crystal; space group; system; theory; remark; result
reaction in which H2O2 in water oxidizes the germanium–silicon bond of the SiGe model cluster GeH(OH)2-SiH3; -; 3 further explicit waters, etchant at 1 mol/L, an alternative to the lowest path found, multistep oxidation; r2SCAN-D4/SMD//B3LYP-D4; "this method missed its lab check; ωB97M-V's barriers for Ge and SiGe are far above those from measured etch rates"; Gibbs free energy barrier at 25 °C (largest rise from the reactants or any preceding minimum) 65.3 kJ mol⁻¹
aqueous-phase acidic hydrolysis of the silicon–nitrogen bond by H3O⁺ in silicon nitride modeled as the SiF3-N(SiH3)2 cluster; -; 2 further explicit waters, etchant at 1 mol/L, associative path; DLPNO-CCSD(T)/CBS//B3LYP-D4 plus ωB97M-V/SMD solvation; "this method missed its lab check; ωB97M-V's Si-N barriers are far below those from measured etch rates"; "Gibbs free energy barrier at 25 °C (largest rise from the reactants or any preceding minimum) 83.0 kJ mol⁻¹; lg(k/s⁻¹) per bond from Eyring theory at 25 °C and c(etchant) = 1 mol/L -1.7"
Si(110) with an overlayer of SiO2; -; "Si atom (bonded to 4 Si at 2.34 to 2.35 Å; 2.6 Å from the defect's centre; 8.7 Å into the Si from the interface) at interstitial H (charge -1; 8.4 Å into the Si from the interface) in a stack"; HSE06 ΔSCF; "atoms' shifts narrowly missed their lab check; one small model of the interface; the frozen core made Si's shifts 12% too large in test molecules"; XPS binding-energy shift of Si 2p from the same atom's defect-free value -0.56 eV
ordered AlSb0.5As0.5; P-4m2, no. 115; vanadium at the Al position, an ordered alloy; r2SCAN+rVV10; -; "r_min(V–As), charge state q = 0 2.50 angstrom; off-centre displacement of the V atom at charge 0 0.09 angstrom; r_min(V–As), charge state q = -1 2.52 angstrom; off-centre displacement of the V atom at charge -1 0.26 angstrom"
α-alumina; R-3c, no. 167; Ca at the Al position, charge +1, spin 1, about C1 symmetry, nucleus: Ca with 6 O at 2.08 to 2.29 Å, part of the defect, 4.08 Å from the atom with the most spin; DD-PBE0 on HSE06 geometries; -; "⁴³Ca quadrupolar coupling constant CQ 4.40 MHz; net unpaired spin inside the atomic Voronoi polyhedron 0.028 electrons"
hafnium silicate; I4_1/amd, no. 141; H interstitial neighboring a missing O atom, charge -3, atom: O with 1 Si at 1.58 Å and 1 Hf at 1.99 Å, 4.3 Å from the defect; DFT (r2SCAN); -; "O Bader charge q (ground state) -1.48 e; O Bader charge variation ΔQ with respect to the perfect lattice 0.00 e"
a-In-Ga-O (cation ratio In:Ga = 2:1); -; "O atom (bonded to 2 In and 1 Ga; 3.29 Å from the defect) at an O vacancy holding one H (charge -1; as H on metal; the missing O was bonded to 2 In and 1 Ga; nearest metals In at 1.6 Å, Ga at 1.8 Å, In at 2.2 Å, In at 3.5 Å and In at 3.5 Å)"; DFT (r2SCAN); "such values missed their lab check; a learned potential made the glass; it may ionize in a larger cell; metals trap two of the electrons, and in HSE06 such forms are almost never as stable as charge +1"; "¹⁷O QCC (C_Q) 5.46 MHz; EFG tensor asymmetry 0.86"
4H-SiC; P63mc; As on Si's site next to Mg on Si's site, 4H polytype, charge -1, on the Si site with 4 C at 1.88 to 1.89 Å, atom: As with 4 C at 1.85 to 1.94 Å, part of the defect; HSE06 ΔSCF on r2SCAN geometries; such values missed their lab check; ΔEB(As 3d) relative to As_Si (q = +1) -0.97 eV
reaction Ir(C2H4)2(acac)* → Ir(CH3C(O)CHC(CH2)O)(C2H4)2* + H* on Ir(100); -; acac: acetylacetonate; r2SCAN+rVV10//rev-vdW-DF2; "this method puts whole depositions too far uphill; a bond is so stretched that an adsorbate may be little more than its pieces"; reaction energy for separately adsorbed reactants and products -1.00 eV
clean Si(001)-2×1 apart from a top layer of Ge; -; "reaction CH2* → CH* + H* (decomposition of an adsorbed fragment; the group's H moves to a surface Ge atom that is three or more bonds from its site) bridging neighbouring atoms of two dimers in one row (Ge and Ge), 2.36 nm² cell"; r2SCAN+rVV10; "not checked against measurements; a state with two lone dangling bonds may have a lower, spin-polarized form; the surface rearranged as it relaxed"; ΔEr 1.49 eV
monoclinic HfO2; P21/c; Sn on Hf's site next to Ta on Hf's site, net spin 1 μB at charge 0 and 0 μB at charge -1; DFT (r2SCAN); one charge is never the lowest (negative U); "mass-weighted displacement ΔQ between charge states 0 and -1 2.30 amu^½ Å; maximum atomic displacement between charge states 0 and -1 0.23 angstrom"
amorphous Ga2O3; -; "O atom (of a hydroxyl; neighbours Ga at 1.92 Å (which has 3 O), Ga at 1.96 Å (5 O); H at 0.978 Å; 0.98 Å from the defect) at interstitial H (charge -1; as a hydroxyl; nearest metals Ga at 2.5 Å, Ga at 2.5 Å, Ga at 2.8 Å, Ga at 2.9 Å and Ga at 3.1 Å)"; r2SCAN ΔSCF; "a learned potential made the glass; metals trap two of the electrons; without the cell's charged background, about 0.2 eV higher per unit of positive charge"; O 1s XPS binding energy shift vs. the mean over O atoms in the defect-free film 0.34 eV
aqueous HO2⁻ oxidizing the Si-Si bond of the SiGe model cluster Si(OH)3-Si(SiH3)(GeH3)2; -; 3 further explicit waters, etchant at 1 mol/L, multistep oxidation; r2SCAN-D4/SMD//B3LYP-D4; "this method missed its lab check; the change with temperature is unreliable"; lg(k/s⁻¹) per bond from Eyring theory at 80 °C and c(etchant) = 1 mol/L 6.4
a 3-layer stack of H-MoTe2 in AbA BcB CaC stacking; -; sites lettered from the bottom, anions in capitals; optB86b-vdW; "not checked against measurements; sensitive to the choice of valence shells"; binding energy per interface between layers 24.83 meV Å⁻²
H-terminated Si(100)-(2×1) with one H per dimer atom; -; reaction Si-H* + Cu(acac)2 → Si-Cu(acac)* + Hacac (ligand exchange on a hydrogen-ended surface), 1.18 nm² cell; RPBE//r2SCAN+rVV10; not checked against measurements; "E_ads of the unreacted molecule (negative = bound) 0.46 eV; overall reaction energy, from separated reactants to separated products 0.38 eV; energy of the adsorbed products relative to the separated reactants, before desorption 0.67 eV; product desorption energy -0.29 eV"
gaseous ZnH(vinyl); -; name: hydrido(vinyl)zinc; G0W0@ωB97X-D3(BJ)//ωB97X-D3(BJ); not checked against measurements; "vertical ionization energy from occupied level 2 (counted from the HOMO, degenerate levels as one) 12.0 eV; vertical ionization energy from occupied level 3 (counted from the HOMO, degenerate levels as one) 13.9 eV; vertical ionization energy from occupied level 4 (counted from the HOMO, degenerate levels as one) 15.4 eV; vertical ionization energy from occupied level 5 (counted from the HOMO, degenerate levels as one) 17.1 eV; vertical ionization energy from occupied level 6 (counted from the HOMO, degenerate levels as one) 17.2 eV; vertical ionization energy from occupied level 7 (counted from the HOMO, degenerate levels as one) 18.8 eV"